Calculated properties

compound  symmetry  functional  spectral reflectance R(λ) at 450 nm [%]  spectral reflectance R(λ) at 550 nm [%]  spectral reflectance R(λ) at 633 nm [%]  spectral reflectance R(λ) at 650 nm [%]
Ba2PdIn7  P-4m2, tetragonal  r2SCAN  60  59  60  61
SrIrZn2  R3m, rhombohedral  r2SCAN  56  54  58  58
Mg2RhGe  R3m, rhombohedral  r2SCAN  45  54  61  61
Ti2AuAl3  R-3m, rhombohedral  r2SCAN  43  52  55  54
La2Rh4Ga3  Cmce, orthorhombic  r2SCAN  52  53  53  53
ZrVFe  Imma  r2SCAN  54  60  62  63
Mg2PdIn8  P4/mmm, tetragonal  r2SCAN  86  86  86  86
SrGaSn3  C2/m, monoclinic  r2SCAN  64  65  65  66
Pt2AuZn8  Immm, orthorhombic  r2SCAN  53  69  76  77
Sc4Pd3Pt  R-3m, rhombohedral  r2SCAN  20  41  61  64
Mg5Ga  P-6m2, hexagonal  r2SCAN  87  89  88  88
Sc3Zn2Al  Cmmm  r2SCAN  49  54  56  56